DFT (r2SCAN) gives Sc3Mg6Ag (P21/m) a formation energy of 0.0 eV/atom.
r2SCAN+rVV10 shifted to the HSE06 gap predicts that Cd3Ga2Te6 (C2) has a calculated onset above band gap of 0.08 eV, an onset of direct absorption at 10 per μm of 2.52 eV, a direct absorption at 589 nm of 4.5 per μm and an efficiency of an ideal solar cell 0.5 μm thick by direct absorption of 28.0 %.
DFT (r2SCAN) predicts that Ca2MnIr3 (R-3m) has a sizes of spin moments (with spin-orbit coupling, Mn) of 3.60 μB.
r2SCAN shifted to the HSE06 gap gives La6N3S4Br (Pnma) a calculated onset above band gap of 0.52 eV, an onset of direct absorption at 10 per μm of 3.50 eV, a direct absorption at 589 nm of 0.00 per μm and an efficiency of an ideal solar cell 0.5 μm thick by direct absorption of 7.0 %.
DFT (r2SCAN) predicts that VMnPd6 (P4/mmm) (remark: metallic, and in good metals electrons carry most of the heat) has an electronic thermal conductivity by Wiedemann Franz at 300 K (PBEsol) of 26 W/(m K), a bulk over shear modulus of 2.53, a longitudinal sound speed of 4.96 km/s, a transverse sound speed of 2.52 km/s, a mean sound speed of 2.83 km/s, a Debye temperature of 344 K and a minimum lattice thermal conductivity of 0.93 W/(m K).
DFT (r2SCAN) gives Ti4Mo3Pd (Pmmm) a width of hyperbolic range of 0.00 eV and a mean interband ε2 from 800 to 2500 nm of 49.
DFT (r2SCAN) predicts that Cu2Ag7 (I4/mmm) has an interband ε2 (3 eV) of 2.4 and an interband ε2 (5 eV) of 3.9.
r2SCAN+rVV10 predicts that the 119Sn Mössbauer spectrum of Sn4SbSe7 (Cm) has a mean isomer shift against CaSnO3 or SnO2 of 2.83 mm/s.
DFT (r2SCAN) gives NaFeHfS3 (P-1) a magnetic moment of 0.0 μB/atom.
DFT (r2SCAN) predicts that VCrMn2 (Fm-3m) has a mean Bader basin volume (V) of 12.1 Å³, a mean Bader basin volume (Cr) of 13.6 Å³ and a mean Bader basin volume (Mn) of 14.8 Å³.
DFT (r2SCAN) predicts that Li2EuGeSeS3 (Cm) has a field gradient Vzz (Se) of 31.8 ×10²¹ V/m² and a field gradient's asymmetry (Se) of 0.16.
DFT (r2SCAN) gives Ti3Zn2Sn (Cmmm) a largest spin moment within a sphere of 1.02 μB.